{"formula": "C₂H₁₄N₆O₆P₂Zn", "sg": "Fdd2, orthorhombic", "xc": "r²SCAN+rVV10", "Vzz(P) [×10²¹ V/m²]": -2.02, "asymmetry parameter of the electric field gradient at P": 0.77}
{"formula": "Na2 O9 Sr1 V3", "sg": "P2₁/c, monoclinic", "xc": "r²SCAN+U", "Vzz(Sr) [×10²¹ V/m²]": -3.84, "asymmetry parameter of the electric field gradient at Sr": 0.68, "magnitude of CQ(Sr) [MHz]": 28.3, "frequency of the uppermost Sr NQR line [MHz]": 4.54}
{"formula": "Al1 La3 Si2", "sg": "Pnma, orthorhombic", "xc": "DFT-r2SCAN", "Vzz(Al) [×10²¹ V/m²]": -0.93, "asymmetry parameter of the electric field gradient at Al": 0.24, "magnitude of CQ(Al) [MHz]": 3.28, "frequency of the uppermost Al NQR line [MHz]": 0.973}
{"formula": "Ca4 Cl1 P1 S2", "sg": "I4/mmm, tetragonal", "xc": "DFT-r2SCAN", "Vzz(Cl) [×10²¹ V/m²]": 0.39, "asymmetry parameter of the electric field gradient at Cl": 0.00, "magnitude of CQ(Cl) [MHz]": 0.764, "frequency of the uppermost Cl NQR line [MHz]": 0.382}
{"formula": "Ag1 Cl4 Cu1", "sg": "C2/c, monoclinic", "xc": "r²SCAN+U+rVV10", "Vzz(Ag) [×10²¹ V/m²]": -3.82, "asymmetry parameter of the electric field gradient at Ag": 0.83, "Vzz(Cu) [×10²¹ V/m²]": -12.5, "asymmetry parameter of the electric field gradient at Cu": 0.01, "magnitude of CQ(Cu) [MHz]": 66.7, "frequency of the uppermost Cu NQR line [MHz]": 33.3}
{"formula": "Ruddlesden-Popper Ba2SnO4", "sg": "I4/mmm", "xc": "DFT-r2SCAN", "Vzz(Ba) [×10²¹ V/m²]": -5.06, "asymmetry parameter of the electric field gradient at Ba": 0.00, "magnitude of CQ(Ba) [MHz]": 28.9, "frequency of the uppermost Ba NQR line [MHz]": 14.4, "Vzz(Sn) [×10²¹ V/m²]": -9.76, "asymmetry parameter of the electric field gradient at Sn": 0.00}
{"formula": "Br1 H1 I1 Y1", "sg": "R3m, rhombohedral", "xc": "r²SCAN+rVV10", "Vzz(Y) [×10²¹ V/m²]": 3.83, "asymmetry parameter of the electric field gradient at Y": 0.00, "Vzz(H) [×10²¹ V/m²]": -0.43, "asymmetry parameter of the electric field gradient at H": 0.00, "magnitude of CQ(H) [MHz]": 0.030, "frequency of the uppermost H NQR line [MHz]": 0.022}
{"formula": "SrAg2F4", "sg": "Cmmm", "xc": "DFT-r2SCAN", "Vzz(Ag) [×10²¹ V/m²]": 2.92, "asymmetry parameter of the electric field gradient at Ag": 0.67, "Vzz(Sr) [×10²¹ V/m²]": -6.95, "asymmetry parameter of the electric field gradient at Sr": 0.57, "magnitude of CQ(Sr) [MHz]": 51.2, "frequency of the uppermost Sr NQR line [MHz]": 8.31}
{"formula": "As4 Ca1 Cu8", "sg": "I4/m, tetragonal", "xc": "DFT-r2SCAN", "Vzz(Ca) [×10²¹ V/m²]": -0.76, "asymmetry parameter of the electric field gradient at Ca": 0.00, "magnitude of CQ(Ca) [MHz]": 0.746, "frequency of the uppermost Ca NQR line [MHz]": 0.160, "Vzz(As) [×10²¹ V/m²]": -3.87, "asymmetry parameter of the electric field gradient at As": 0.12}
{"formula": "Cu1 Ir2 Sc3", "sg": "P4/mmm, tetragonal", "xc": "DFT-r2SCAN", "Vzz(Cu) [×10²¹ V/m²]": 0.75, "asymmetry parameter of the electric field gradient at Cu": 0.00, "magnitude of CQ(Cu) [MHz]": 4.01, "frequency of the uppermost Cu NQR line [MHz]": 2.01}
{"formula": "C₅H₁₁KO₈S", "sg": "P2₁, monoclinic", "xc": "r²SCAN+rVV10", "Vzz(K) [×10²¹ V/m²]": 0.88, "asymmetry parameter of the electric field gradient at K": 0.45, "magnitude of CQ(K) [MHz]": 1.28, "frequency of the uppermost K NQR line [MHz]": 0.659, "Vzz(S) [×10²¹ V/m²]": -2.88, "asymmetry parameter of the electric field gradient at S": 0.33}
{"formula": "MgCr2B6", "sg": "Immm", "xc": "DFT-r2SCAN", "Vzz(Mg) [×10²¹ V/m²]": 1.19, "asymmetry parameter of the electric field gradient at Mg": 0.18, "magnitude of CQ(Mg) [MHz]": 5.72, "frequency of the uppermost Mg NQR line [MHz]": 1.70, "Vzz(Cr) [×10²¹ V/m²]": 3.46, "asymmetry parameter of the electric field gradient at Cr": 0.28}